First-principles data

Q: What does r²SCAN give for tetragonal NiFeMn2N (space group P4/mmm)?
A: The single-crystal elastic constant C11 is 327 GPa, the single-crystal elastic constant C12 is 78.4 GPa, the single-crystal elastic constant C13 is 90.8 GPa, the single-crystal elastic constant C33 is 346 GPa, the single-crystal elastic constant C44 is 79.4 GPa and the single-crystal elastic constant C66 is 88.1 GPa.